Calculated properties

## gaseous AlMe2(OEt), name: ethoxodimethylaluminium
ωB97M-V//ωB97X-D3(BJ) results
remark: not checked against measurements; the ion is at best metastable
adiabatic electron affinity: -0.19 eV
anion vertical detachment energy: 0.60 eV

## bare Mo(110) slab, inhibitor layer of imidazole (bound by imidazole → C3H3N2* + ½ H2), 1.54 nm² of surface per supercell
rev-vdW-DF2//r2SCAN+rVV10 results
remark: r2SCAN+rVV10 missed its lab check on layers' densities and losses
reaction energy per added molecule (from 3.9 to 4.6 per nm²): -1.13 eV
reaction energy per added molecule (from 4.6 to 5.2 per nm²): -1.12 eV
reaction energy per added molecule (from 5.2 to 5.9 per nm²): -0.52 eV
reaction energy per added molecule (from 5.9 to 6.5 per nm²): 0.50 eV

## non-crystalline In–Ga–Zn oxide with [In]:[Ga]:[Zn] = 2:1:1, O atom (bonded to 2 In and 1 Ga; to 2 In and 2 Ga without the defect; 3.48 Å from the defect) at interstitial H (charge +1; as a hydroxyl; nearest metals In at 2.7 Å, In at 2.7 Å, In at 2.8 Å, In at 3.2 Å and Ga at 3.4 Å)
r2SCAN results
remark: such values missed their lab check; a learned potential made the glass; the sign means little, as η is near 1
quadrupole coupling C_Q of ¹⁷O: -3.94 MHz
field-gradient asymmetry η: 1

## gas-phase reaction LaCp2(SMe) → LaCp2 + SMe
CCSD(T)//PBE0-D3(BJ) results
remark: not checked against measurements; a large T1 diagnostic
bond dissociation enthalpy at 298 K: 369.5 kJ/mol

## β-Ga2O3 (C2/m, #12), H_i-Be_Ga pair, charge +1, at a 4-fold site of Ga, C1 symmetry, atom: the defect's H, with 1 O as neighbours
r2SCAN results
remark: a nearby empty level may soften the modes too much
single-atom (Einstein) wavenumber (stiffest axis, with all other atoms held): 3546 cm-1
single-atom (Einstein) wavenumber (middle axis, with all other atoms held): 967 cm-1
single-atom (Einstein) wavenumber (softest axis, with all other atoms held): 581 cm-1

## bare, unpassivated (-111) surface of the monoclinic polymorph of ZrO2, O atom (bonded to H and C, and to Zr of the surface) of intact adsorbed acetic acid, surface coverage 0.75 nm⁻²
PBEsol ΔSCF on r2SCAN+rVV10 geometries results
remark: its lab check passed, but had no case like this; at best metastable, as a reacted form is lower
core-level O 1s binding energy (from the vacuum level of the adsorbate-free surface, calibrated to one measured line): 538.42 eV
core-level O 1s binding-energy shift (relative to the substrate's own line): 3.08 eV

## amorphous-phase InGaZnO4, O atom (bonded to 1 Ga and 2 Zn; 2.58 Å from the defect) at interstitial H (charge -1; as H on metal; nearest metals Ga at 1.7 Å, Zn at 1.7 Å, Zn at 2.8 Å, Ga at 3.1 Å and Zn at 3.2 Å)
r2SCAN results
remark: such values missed their lab check; a learned potential made the glass; usually not the lowest form at this charge
quadrupole coupling C_Q of ¹⁷O: -4.48 MHz
field-gradient asymmetry η: 0.38

## HCl adsorbed on amorphous HfO2 with 6.7 OH per nm², coverage 0.84 per nm², intact
rev-vdW-DF2//r2SCAN+rVV10 results
remark: not checked against measurements; one small patch, and a learned potential made the glass; at best metastable, as a reacted form is lower in r2SCAN+rVV10
adsorption energy (negative if bound): -0.53 eV

## HfSiO4-covered Si(001), O atom (bonded to 1 Si at 1.61 Å and 1 Hf at 1.98 Å with an angle of 148°; 5.4 Å into the amorphous HfSiO4 from the interface) in a stack
HSE06 results
remark: one small model of the interface
intrinsic-atomic-orbital (IAO) charge of O (ground state): -0.86 e

## gaseous AsHBr2, name: dibromoarsine
ωB97M-V//ωB97X-D3(BJ) results
remark: not checked against measurements
adiabatic ionization energy: 9.66 eV
vertical electron affinity: 0.34 eV
adiabatic electron affinity: 1.91 eV
anion vertical detachment energy: 3.94 eV

## gaseous GeCl3(dmae), name: trichloro(2-dimethylaminoethoxy)germane
ωB97M-V without VV10//ωB97X-D3(BJ) results
remark: not checked against measurements
mean static electronic polarizability: 19.4 Å³

## indium gallium oxide (amorphous, 3 In per 1 Ga), In atom (bonded to 5 O; to 6 O without the defect; 2.56 Å from the defect) at interstitial H (charge -1; as a hydroxyl; nearest metals In at 2.6 Å, In at 2.6 Å, In at 2.6 Å, In at 2.8 Å and In at 3.1 Å)
r2SCAN results
remark: not checked against measurements; a learned potential made the glass; it may ionize in a larger cell; metals trap two of the electrons, and in HSE06 such forms are almost never as stable as charge +1; includes a lasting rearrangement of the glass; without the cell's charged background, about 0.2 eV higher per unit of positive charge; with the core hole its sign may differ
initial-state In 1s binding-energy shift (relative to its element's mean in the defect-free film): 0.11 eV
initial-state In 1s binding-energy shift (relative to the same atom without the defect): -0.15 eV

## β-Si3N4(0001) with 6.0 OH and 6.0 NH per nm², Si atom (in C3H9Si; bonded to 3 C, and to O of the surface) of the adsorbed product of the step O-H* + SiMe3(NMe2) → O-SiMe3* + HNMe2, coverage 0.67 per nm²
HSE06 ΔSCF on r2SCAN+rVV10 geometries results
remark: not checked against measurements; the surface is metastable, as it has a lower form; the product may have lower forms
core-level Si 2p3/2 binding-energy shift (relative to Si bonded to N and 3 C in gaseous SiMe3(NMe2)): 0.65 eV

## aqueous cleavage of the Si-Si bond of Si(OH)-Si at a corner of a ten-atom cage cut from silicon and capped with H, as on a (111) face (a cluster model of silicon) by F⁻, 3 added explicit waters, c(etchant) = 1 mol/L, along the associative path
ωB97M-V/SMD//B3LYP-D4 results
remark: this method missed its lab check
electronic energy of the reactant complex relative to the separated reactants: -48.7 kJ/mol
electronic energy of the first transition state relative to the separated reactants (Si-F forms): -31.2 kJ/mol
electronic energy of the first intermediate relative to the separated reactants (adduct): -40.9 kJ/mol
electronic energy of the second intermediate relative to the separated reactants (with the bond broken and a new group on the center): -20.9 kJ/mol
electronic energy of the third transition state relative to the separated reactants (H transfer): 8.9 kJ/mol
electronic energy of the product complex relative to the separated reactants: -100.0 kJ/mol

## H-terminated Si(100)-(2×1), one H per surface dimer atom, butanethiol adsorbed, 1.18 nm² of surface per supercell
r2SCAN+rVV10 results
remark: not checked against measurements
molecular adsorption energy (negative if bound): -0.36 eV

## amorphous Al2O3 with 7.2 OH per nm², reaction [C4H9O3P]H* + Hf(NMe2)4 → [C4H9O3P]Hf(NMe2)3* + HNMe2 (Hf(NMe2)4 = tetrakis(dimethylamido)hafnium) at a full inhibitor layer of butylphosphonic acid (bound by BuPO3H2 + OH* → PC4H10O3* + H2O; 5.4 per nm²), 1.11 nm² cell, gas at 10 Pa
transition-state theory on optB88-vdW//r2SCAN+rVV10 results
remark: not checked against measurements; a chelated product may be lower; a product has no bond to the surface, and might desorb; one patch of a glass that a learned potential made; other bonds change too; the reference layer relaxed to a lower form; the slab has a lower form; with estimated vibrations
Arrhenius activation energy of desorption of the gaseous product (250 °C): 0.61 eV
log10 of the rate constant of desorption of the gaseous product in s⁻¹ (250 °C): 11.0

## GaAs (F-43m, #216), iron on the gallium sublattice at the Ga-core 30° Shockley partial dislocation, Burgers vector 1/6⟨112⟩, line along ⟨110⟩, glide plane (111), core structure: glide set, with its core atoms paired along the line, one defect per 16.0 Å of line
r2SCAN results
remark: not checked against measurements; includes the potential of a charged line, which depends on the cell
transition level above the bulk valence band (+1/0, at the core): 0.40 eV
transition level above the bulk valence band (0/-1, at the core): 0.52 eV

## CH3NH2 adsorbed on Si-terminated IrSi(011) (axes b < a < c)
rev-vdW-DF2 results
remark: this method missed its lab check on binding energies
harmonic free energy of adsorption at 10 Pa (200 °C): -0.29 eV
harmonic free energy of adsorption at 10 Pa (300 °C): -0.04 eV
harmonic free energy of adsorption at 10 Pa (400 °C): 0.20 eV

## bare TiN(100), reaction SiMe3Cl → SiC3H9* + Cl* (SiMe3Cl = chlorotrimethylsilane), 1.16 nm² cell, gas at 10 Pa
transition-state theory on rev-vdW-DF2//r2SCAN+rVV10 results
remark: this method missed its lab check on sticking probabilities; its electronic state is in doubt; with estimated vibrations
Arrhenius activation energy of the reaction from the adsorbed state (250 °C): 1.01 eV
log10 of the rate constant of the reaction from the adsorbed state in s⁻¹ (250 °C): 1.9
log10 of the reverse rate constant in s⁻¹ (250 °C): -3.4
log10 of the reaction probability per collision (250 °C): -9.7

## gaseous HfH(iPr)3, name: hydridotriisopropylhafnium
ωB97M-V//ωB97X-D3(BJ) results
remark: not checked against measurements; the ion is at best metastable
adiabatic electron affinity: -0.14 eV
anion vertical detachment energy: 0.48 eV

## TaN (P-62m, #189), diffusion of interstitial chlorine, at rest Cl takes a site of N and pushes that atom out, in the fastest direction, nearly isotropic, under 1 bar each of HCl and H2, as if the solution stayed dilute and no compound formed
RPBE + harmonic transition-state theory on rescaled r2SCAN geometries and vibrations results
remark: not checked against measurements; the small cell strains the interstitial, raising its energy; the small cell strains the saddle, raising its energy; one saddle of the network is mostly a move of host atoms, with an assumed prefactor; a lower path may have been missed
log10 of the permeability in atoms/(m s) (100 °C): -137.1
log10 of the permeability in atoms/(m s) (400 °C): -68.2
log10 of the permeability in atoms/(m s) (800 °C): -36.2

## SiOCH model surface of methylated a-SiO2 (2.8 Si-CH3/nm², 1.4 OH/nm²), pentakis(dimethylamido)tantalum adsorbed on a full inhibitor layer of bis(dimethylamino)dimethylsilane (bound by SiMe2(NMe2)2 + H* → SiC4H12N* + C2H7N; 0.7 per nm²), 1.45 nm² of surface per supercell
r2SCAN+rVV10 results
remark: one patch of a glass that a learned potential made; the slab may have a lower form
shortest distance from the molecule's C to the surface's H: 2.70 Å
height of the precursor's Ta above the undisturbed layer's top heavy atom: 1.2 Å
net Bader charge of the adsorbed molecule: 0.01 e

## gas-phase reaction Pd(acac)2 + NH3 → Pd(NH2)(acac) + Hacac, acac: acetylacetonato
ωB97M-V//PBE0-D3(BJ) in PySCF results
remark: not checked against measurements
reaction enthalpy at 298 K: 166.0 kJ/mol

## incoming H atom adsorbed on Ru(0001) with 13.8 CH per nm² already on the surface, slab area 1.02 × 10⁻¹⁴ cm² per cell
rev-vdW-DF2 results
shortest bond from adsorbate H to surface Ru: 1.88 Å

## formation of Mo(HI)(NH)I3* from Mo(NH2)I4* on the Mo/N-terminated (001) surface of β-Mo2N
harmonic transition-state theory on r2SCAN+rVV10//rev-vdW-DF2 results
remark: the same calculation in rev-vdW-DF2 missed its lab check on barriers; only an estimate, as no saddle converged
log10 of the forward rate constant in s⁻¹ (200 °C): -3.4
log10 of the forward rate constant in s⁻¹ (300 °C): -0.2
log10 of the forward rate constant in s⁻¹ (400 °C): 2.0

## bare W(110), full inhibitor layer of phenol (bound by phenol → C6H5O* + ½ H2), 1.48 nm² cell, 2.7 molecules per nm²
r2SCAN+rVV10 results
remark: this method missed its lab check on layers' densities and losses
mean reaction energy per molecule: -3.07 eV
reaction energy of putting back the most weakly held molecule: -1.72 eV

## non-crystalline In–Ga–Zn oxide with [In]:[Ga]:[Zn] = 2:2:1, O atom (bonded to 2 In and 1 Ga; 1.65 Å from the defect) at interstitial H (charge -1; as a hydroxyl; nearest metals In at 2.6 Å, Ga at 2.7 Å, In at 2.8 Å, In at 2.9 Å and In at 2.9 Å)
r2SCAN results
remark: such values missed their lab check; a learned potential made the glass; the structure isn't a minimum in HSE06; metals trap two of the electrons, and in HSE06 such forms are almost never as stable as charge +1; includes a lasting rearrangement of the glass
quadrupole coupling C_Q of ¹⁷O: -4.25 MHz
field-gradient asymmetry η: 0.89

## indium zinc oxide (amorphous, 1 In per 3 Zn), O atom (neighbours Zn at 2.02 Å (which has 4 O), Zn at 2.03 Å (4 O), Zn at 2.08 Å (4 O), In at 2.17 Å (6 O)), pristine structure from quench run 4, 1 eV line broadening, absolute energy scale set by the measured peak of ZnO
LAK with a full core hole on r2SCAN geometries results
remark: such values missed their lab check; a learned potential made the glass
onset of the O K-edge absorption (where the cross-section reaches 0.25 Mb): 531.86 eV
centroid of the O K-edge absorption (over 528 to 548 eV): 538.27 eV
peak energy of the O K-edge absorption (1st of 3 peaks): 534.1 eV
peak energy of the O K-edge absorption (2nd of 3 peaks): 537.9 eV
peak energy of the O K-edge absorption (3rd of 3 peaks): 545.5 eV

## amorphous In-Ga-Zn oxide (In:Ga:Zn = 3:1:1), O atom (bonded to 1 Ga and 2 Zn; to 1 In, 1 Ga and 2 Zn without the defect; 3.01 Å from the defect) at an O vacancy (charge 0; the missing O was bonded to 2 In and 1 Zn; nearest metals In at 1.7 Å, Zn at 1.8 Å, In at 1.9 Å, In at 3.3 Å and Zn at 3.3 Å)
r2SCAN results
remark: not checked against measurements; a learned potential made the glass; it may ionize in a larger cell; includes a lasting rearrangement of the glass; with the core hole its sign may differ
initial-state O 1s binding-energy shift (relative to its element's mean in the defect-free film): -0.30 eV
initial-state O 1s binding-energy shift (relative to the same atom without the defect): -0.31 eV

## amorphous In-Ga-Zn oxide (In:Ga:Zn = 1:3:2), Zn atom (bonded to 4 O; 3.76 Å from the defect) at an O vacancy (charge 0; the missing O was bonded to 1 In and 2 Ga; nearest metals Ga at 1.5 Å, Ga at 1.6 Å, In at 2.7 Å, Zn at 3.3 Å and In at 3.5 Å)
LAK on r2SCAN geometries results
remark: such values missed their lab check; a learned potential made the glass
quadrupole coupling C_Q of ⁶⁷Zn: -29.2 MHz

## the gas-phase dissociative ionization e⁻ + GaCl2(StBu) → GaCl2 + StBu⁺ (rearranged) + 2 e⁻
PBE0-D3(BJ)//ωB97X-D3(BJ) results
remark: not checked against measurements
thermochemical threshold energy at 0 K: 9.58 eV

## perovskite CaTiO3 with 1 Sc for Ti and 1 Nb for Ti in 8 formula units, lowest arrangement found, stress-free, space group P1, pseudocubic axes a ≤ b ≤ c, single domain at 0 K and fixed strain
r2SCAN+rVV10 with PBEsol's Born charges and ε∞ results
remark: this method missed its lab check; a very soft mode makes the permittivity uncertain along one axis; the cell is polar, so this may be a frozen ferroelectric's response; r2SCAN+rVV10 overestimates undoped CaTiO3's permittivity
lowest principal static permittivity: 106
middle principal static permittivity: 246
highest principal static permittivity: 411